Computed values

Sn2HfRuO6 [#12]; GGA-PBE; mean distance between the tin site and the 12 closest atoms 2.871 Å